DFT results

In-Ga-Zn oxide (amorphous, 1:1:4 metal atomic ratio), O atom (bonded to 4 Zn at 1.96 to 2.13 Å), defect-free, quenched sample 5
functional: HSE06 on r²SCAN geometries
remark: such values missed their lab check; a learned potential made the glass
¹⁷O quadrupolar coupling constant C_Q: 3.45 MHz

amorphous Ga-Zn-O with Ga:Zn = 1:1, O atom (bonded to 2 Ga and 2 Zn; 2.51 Å from the defect) at interstitial H (charge -1; as H on metal; nearest metals Zn at 1.7 Å, Ga at 1.8 Å, Zn at 2.6 Å, Ga at 2.7 Å and Zn at 2.7 Å)
functional: HSE06 on r²SCAN geometries
remark: such values missed their lab check; a learned potential made the glass; usually not the lowest form at this charge
¹⁷O quadrupolar coupling constant C_Q: 3.26 MHz

amorphous In-Ga-Zn oxide (In:Ga:Zn = 10:1:1), O atom (bonded to 4 In; 3.55 Å from the defect) at an O vacancy (charge 0; the missing O was bonded to 3 In; nearest metals In at 2.1 Å, In at 2.2 Å, In at 2.8 Å, In at 3.6 Å and In at 3.6 Å)
functional: HSE06 on r²SCAN geometries
remark: such values missed their lab check; a learned potential made the glass; it may ionize in a larger cell; includes a lasting rearrangement of the glass; the sign means little, as η is near 1
¹⁷O quadrupolar coupling constant C_Q: -0.90 MHz

amorphous In-Ga oxide (In:Ga = 3:1), O atom (bonded to 2 In and 2 Ga; 3.50 Å from the defect) at an O vacancy (charge +2; the missing O was bonded to 3 In; nearest metals In at 2.5 Å, In at 2.6 Å, In at 2.9 Å, Ga at 3.1 Å and In at 3.2 Å)
functional: HSE06 on r²SCAN geometries
remark: such values missed their lab check; a learned potential made the glass; includes a lasting rearrangement of the glass
¹⁷O quadrupolar coupling constant C_Q: 2.28 MHz